Simulation summary

formula & symmetry & method & result \\
\hline
Ba$_{2}$O$_{5}$Y$_{2}$ & P4/mmm & r²SCAN & m$_{e}$* in the ab plane 0.87 m_0; electron effective mass m$_{e}$* along the c direction 0.56 m_0 \\
CuNb$_{4}$Se$_{6}$Te$_{2}$ & C2/m & r2SCAN+rVV10 & logarithmic derivative of the magnetic moment with respect to volume 6.17; K 40.5 GPa \\
B$_{2}$CCo$_{2}$Gd & I4/mmm & r²SCAN & bulk modulus B 185 GPa \\
As$_{2}$BaGe & I-42d & HSE & calculated smallest valence-to-conduction band separation at the same k-point 1.01 eV; calculated E$_{gap}$ with SO coupling 0.53 eV \\